First-principles data

Task: estimate the CHGNet 0.3.0 (machine-learned potential) result for C11b NbSi$_{2}$ (under +4.5% shear between [100] and [001]).
Answer: E(ε) − E(0) -4.073 meV/atom and τ -0.359 GPa

Q: What does DFT-LDA give for CuHf (Pm-3m)?
A: The density of states within about 0.2 eV of the Fermi energy is 1.406 states/eV per atom and the ⟨v$_{F}$⟩ is 2.729 10⁵ m/s.